Within HSE06, triclinic Cd2Rb2OSeS in P-1 is found to have an energy relative to the composition-weighted average of Rb2Cd2OSe2 and Rb2Cd2OS2 in their C2/m forms of 1.806 meV per atom.